Calculated properties

With r2SCAN+rVV10, we obtain for C4H4Mo2N2O6 (Pbca) a 4d orbital population per Mo atom (occupied states) of 3.4, a molybdenum 4d band centre (filled states only, valence band top at zero) of -4.35 eV, a 2p orbital population per C atom (occupied states) of 2.7, a carbon 2p band centre (filled states only, valence band top at zero) of -5.19 eV, a 2p orbital population per O atom (occupied states) of 4.7 and an oxygen 2p band centre (filled states only, valence band top at zero) of -2.68 eV.

With r²SCAN, we obtain for Ru4CrTi3 (P4/mmm) an avg. Bader vol. (Ti) of 9.0 Å3, an avg. Bader vol. (Cr) of 10.2 Å3 and an avg. Bader vol. (Ru) of 19.0 Å3.

With r²SCAN, we obtain for MnPt2Al4 (R-3m) an elastic stiffness constant C11 of 268 GPa, an elastic stiffness constant C12 of 118 GPa, an elastic stiffness constant C13 of 76.4 GPa, an elastic stiffness constant C33 of 274 GPa, an elastic stiffness constant C44 of 65.6 GPa and an elastic stiffness constant C14 of -21.1 GPa.

Calculations on Ru2GaB (Cmcm) with r²SCAN yield a bulk modulus B0 of 264 GPa.

Calculations on Sm3SbO7 (Cmcm) with r²SCAN (remark: 4f levels left out) yield an energy above hull (E_hull) of 0.0 meV per atom, a mass density of 7.36 g/cc and a formation energy with SOC of -3.164 eV per atom.

Calculations on Ta3CaSr4O12 (Im-3m) with r²SCAN yield a Drude plasma energy ħΩ_p of 2.26 eV, a root mean square (RMS) electron velocity on the Fermi surface of 3.23 ×10⁵ m/s and a product of resistivity and mean free path of 32.6 ×10⁻¹⁶ Ω m².

With r²SCAN, we obtain for TiPu3Rb2O12 (R-3m) a formation enthalpy of -2.65 eV per atom.

With HSE06, we obtain for Be2SrAs2 (P-3m1) a calculated band gap Eg of 1.14 eV.

Calculations on La6Co2Cu (Immm) with r²SCAN yield a 3d orbital population per Cu atom (occupied states) of 9.7 and a mean energy of the filled copper 3d states measured from the Fermi level of -2.86 eV.

With r²SCAN, we obtain for Al5PdCo2Hf2 (P4/mbm) a Re εr at 633 nm wavelength of -4.3 and an imaginary relative permittivity (2nk) at 633 nm of 22.

Calculations on In12PdLa3 (P4/mmm) with r²SCAN yield an In–In nearest-neighbor distance of 3.02 Å, a closest Pd–In contact distance of 3.02 Å and a closest La–In contact distance of 3.34 Å.

With r²SCAN, we obtain for PbRb3F6 (P2_1/c) a 4p orbital population per Rb atom (occupied states) of 6.0, a rubidium 4p band centre (filled states only, valence band top at zero) of -9.56 eV, a 6s orbital population per Pb atom (occupied states) of 1.4, a lead 6s band centre (filled states only, valence band top at zero) of -5.85 eV, a 6p orbital population per Pb atom (occupied states) of 0.7 and a lead 6p band centre (filled states only, valence band top at zero) of -4.49 eV.